DFT results

According to r2SCAN-D4//ωB97X-D3(BJ), the gas-phase dissociative ionization e⁻ + GaMe(NMe3) → GaMe + NMe3⁺ + 2 e⁻ (remark: not checked against measurements) has a thermodynamic threshold energy at 0 K of 7.98 eV. At the HSE06 ΔSCF on r2SCAN geometries level, a hydroxyl's O at interstitial H (charge +1) in amorphous multicomponent oxide with In, Ga and Zn cations in a mole ratio of 1:1:4 (remark: a learned potential made the glass; without the cell's charged background, about 0.2 eV higher per unit of positive charge; some sites include a lasting rearrangement of the glass) shows an average O 1s chemical shift from the mean oxygen binding energy in the defect-free film (15 sites) of 1.49 eV, a lowest of 15 site-resolved oxygen 1s binding-energy shifts, with the oxygen mean in the defect-free film taken as zero of 0.24 eV, a shift in O 1s core-electron binding energy (ΔCEBE) from the O average of the film without defects, maximum of 15 sites of 2.13 eV, a chemical shift of the O 1s binding energy with respect to its average in the defect-free film, averaged over the 3 O atoms bound to 1 Ga and 2 Zn of 1.75 eV, a chemical shift of the O 1s binding energy with respect to its average in the defect-free film, averaged over the 4 O atoms bound to 1 In and 2 Zn of 1.67 eV and a mean shift in O 1s core-electron binding energy (ΔCEBE) across the 3 sites whose first coordination shell is 3 Zn, measured from the O average in the defect-free film of 1.26 eV. According to rev-vdW-DF2, the reaction Al(CH3CH(CH2)CH3)* + H* → Al* + CH3CH(CH3)CH3* on Al-terminated θ-CuAl2(001) has an Al-C separation at the saddle point for the dissociating bond of 2.27 Å, a C-H separation at the saddle point for the nascent bond of 1.50 Å, a ν‡ (magnitude of the imaginary frequency, fixed slab) of 1211 cm⁻¹, a Bader charge on the adsorbate in the transition state (net) of -0.28 e and a change in forward activation energy on including zero-point energy of -0.01 eV. According to RPBE//rev-vdW-DF2, the reaction CoCp(CO)2(g) + 2 SiH3CH3(g) → CoSi2(s) + 7/2 C2H2(g) + 2 CO(g) + 5 H2(g) (remark: this method missed its lab check, putting depositions too far uphill) has a reaction energy (electronic) of 8.96 eV, a reaction free energy ΔG(T = 200 °C, p<sub>i</sub> = 1 bar for each gas) of 3.37 eV, a reaction free energy ΔG(T = 300 °C, p<sub>i</sub> = 1 bar for each gas) of 2.39 eV and a reaction free energy ΔG(T = 400 °C, p<sub>i</sub> = 1 bar for each gas) of 1.39 eV. At the HSE06 hybrid DFT level, monoclinic (P21/c) HfO2 with Bi on 6.25% of the cation sites and compensating vacancies on 1.56% of the O sites (stress-free, one quasi-random Hf30Bi2O63 cell) (remark: not checked against measurements) shows a calculated band-gap energy (counting any defect levels) of 3.7 eV. According to ωB97M-V//ωB97X-D3(BJ), the gas-phase ion-pair formation e⁻ + Ir(acac) → Ir⁺ + acac⁻ + e⁻ (acac: acetylacetonato) (remark: not checked against measurements; includes a large, rough spin-orbit shift; a ground state's spin is unsure) has a thermodynamic threshold energy at 0 K of 9.24 eV. At the r2SCAN+rVV10 level, SiMe3Cl adsorbed on AlN(0001), with NH2 on three in four of the top Al atoms and NH3 on the rest (coverage 1.00 per nm², intact) (remark: the slab has an unscreened polarization field) shows a deformation energy of the substrate of 0.01 eV, a molecular deformation energy on adsorption of 0.01 eV, an interaction energy of adsorbate and substrate frozen in their adsorbed geometries of -0.44 eV and a nonlocal dispersion contribution to the adsorption energy of -0.27 eV. At the ωB97M-V//ωB97X-D3(BJ) level, the gas-phase dissociative ionization e⁻ + C2F5Cl → CF2ClCF2⁺ + F + 2 e⁻ (parent molecule: chloropentafluoroethane) shows a thermodynamic threshold energy at 0 K of 14.17 eV. At the DFT (PBEsol) level, HfO<sub>2</sub> with the monoclinic P21/c structure, Ba acceptors on 3.12% of the cation sublattice, O-site vacancies (1.56%) providing charge compensation (clamped to the polar phase's (111) plane at -1% biaxial strain, in its own lowest orientation, one quasi-random Hf31BaO63 cell) (remark: not checked against measurements) shows an energy relative to the polar o-phase (Pca2_1) film of 29.9 meV per formula unit. At the rev-vdW-DF2 level, AlEt3 adsorbed on bare Mo(110) (coverage 0.89 per nm², intact) (remark: the same calculation in r2SCAN+rVV10 missed its lab check; counts from the monomer, though the vapour can be largely dimers; at best metastable, as a reacted form is lower in r2SCAN+rVV10) shows a ΔE<sub>ads</sub> (negative means binding) of -2.27 eV. At the r2SCAN+rVV10 level, BaSnO<sub>3</sub> crystallized in a perovskite lattice (stress-free, space group Pm-3m) (remark: not checked against measurements) shows a shortest pseudocubic lattice constant of 4.121 Å, a middle pseudocubic lattice constant of 4.121 Å, a longest pseudocubic lattice constant of 4.121 Å, a formula unit volume V<sub>fu</sub> of 69.98 Å3 and a largest deviation of an atom from its ideal position of 0.00 Å. At the r2SCAN with HSE06 band edges level, Cl at an interstitial site in B1 MgO (in the growth that favours it most, with chemical potentials relative to the elements of -1.2 eV for Cl) (remark: a lower state may be missing; the guest may have taken a host atom's site; not checked against measurements) shows an energy of formation for net charge +1 with the electron chemical potential at the VBM of 4.78 eV and a formation energy (E<sub>F</sub> = E<sub>g</sub>/2) of 8.05 eV. At the r2SCAN+rVV10 level, a bilayer of α-In2Se3 (fourfold side up) on α-In2Se3 (fourfold side down) in AbBcA AcBbA stacking (at +4% biaxial strain, sites lettered from the bottom, anions in capitals) (remark: not checked against measurements) shows a total energy minus that of the AbBcA BaCcB-stacked structure of 126.60 meV per unit cell and a d<sub>int</sub> (distance between the layers' facing atomic planes) of 3.924 Å. According to HSE06 + Boltzmann transport with a constant mean free path, SrNiIn4 in Cmcm (r2SCAN structure, axes a < c < b) (remark: the same calculation in r2SCAN missed its lab check) has a low-field Hall coefficient R<sub>0</sub> for H ∥ a at T = 295 K of -1.29 ×10⁻¹⁰ m³/C, an ordinary Hall coefficient for B ∥ b and ω<sub>cτ</sub> ≪ 1 at 295 K (R<sub>H</sub> < 0 for electrons) of 0.840 ×10⁻¹⁰ m³/C, a low-field ordinary Hall coefficient R<sub>H</sub> at 295 K for B ∥ c of 2.21 ×10⁻¹⁰ m³/C and a direction-averaged initial slope dρ_H/dB of the ordinary Hall resistivity at 295 K (negative if electron-like) of 0.586 ×10⁻¹⁰ m³/C. At the harmonic transition-state theory on RPBE//rev-vdW-DF2 level, the reaction Co(tmeda)* → Co(CH3N(CH2)CH2CH2N(CH3)CH3)* + H* on Co/Si-terminated CoSi(100) (tmeda: tetramethylethylenediamine) shows a log10(k<sub>1</sub>/s⁻¹), forward step, T = 200 °C of 5.9, a log10(k<sub>1</sub>/s⁻¹), forward step, T = 300 °C of 7.0, a log10(k<sub>1</sub>/s⁻¹), forward step, T = 400 °C of 7.8 and a log10 of the reverse rate constant in s⁻¹ at 300 °C, per site at unit coverages of 6.0. At the ωB97X-D3(BJ) level, gaseous Ti(SiH3)(OMe)3 (name: trimethoxo(silyl)titanium) shows a zero-point energy E<sub>ZP</sub> of 4.095 eV.